{"compound": "monoclinic NaP2BiSe6", "space_group": "P21", "system": "+0.5% equibiaxial strain in (001)", "method": "DFT-PBE", "average electron effective mass [m_0]": 1.13}